## trigonal ordered In0.5Ga0.5P0.5As0.5 (P3m1), (11-20) facet, 8.1 Å thin film
PW91 results
conduction band minimum below the vacuum level: 3.67 eV